formula, symmetry, case, functional, remark, result, experimental value
rock-salt InSb, Fm-3m, -, WC, -, N(E) within ~0.2 eV of EF 0.643 states/eV per atom; average band velocity magnitude at EF 9.895 10⁵ m/s, -
AlCrZn3O6, "R3m, No. 160", -, PBE+U, -, average volume per atom 11.2 Å³/atom, -
cobalt monosilicide, "F-43m, No. 216", -, DFT (PBE), -, N(E) within ~0.2 eV of EF 0.489 states/eV per atom; average band velocity magnitude at EF 5.837 10⁵ m/s, -
Ti2Zr2HfN5, "Immm, No. 71", +1% biaxial strain in the (001) plane, DFT (PBEsol), -, a 3.151 Å; b-axis lattice constant 4.469 Å; cell length c 15.54 Å; theoretical density 7.990 g/cc; average distance from each atom to its closest neighbor 2.192 Å; minimum first-shell distance around Hf 2.191 Å, -
BaLaCu2O6, P4/mmm, -, DFT (PBE), -, minimum optical phonon frequency ω_min at the Γ point (imaginary modes negative) 81.60 cm⁻¹, -
titanium dioxide, "P42/nmc, No. 137", -, DFT (PBEsol), doubtful, directional harmonic mean hole mass ⟨1/mh*⟩⁻¹ 1.238 m_0, "TiO2 (anatase, I41/amd): hole mass = 0.8 m_e"
Mg2PdPt, "C2/m, No. 12", -, DFT (PBEsol), doubtful: it includes the strain energy of another functional's geometry, E_form -0.51 eV atom⁻¹, -
Al2BiPO8, P222, -, HSE06@PBE, -, calculated VBM–CBM gap 3.20 eV, -
A15 AuZr3, -, -1% biaxial strain in the (110) plane, optB88-vdW, -, calculated VBM–CBM gap 0.00 eV, "unstrained AuZr3 (Pm-3n): band gap = 0 eV (a metal, no gap)"
TaScP2Cl2, "P2/m, No. 10", -, PBE+D3(BJ), -, N(E) within ~0.2 eV of EF 0.312 states/eV per atom, -
Cr2PAs, "P-6m2, No. 187", -, DFT-LDA, -, magnetization M 1.13 μB/atom, -
Zr2PbBaO6, "Pmm2, No. 25", +1% uniaxial strain along [001], DFT (PBE), -, directional harmonic mean hole mass ⟨1/mh*⟩⁻¹ 0.733 m_0, -